Calculated properties

[DFT (r2SCAN)] RhIr3 (P4/mmm, No. 123), neutral missing iridium atom (next to 8 Ir and 4 Rh), iridium-rich, 32 atoms/cell: formation energy = 1.62 eV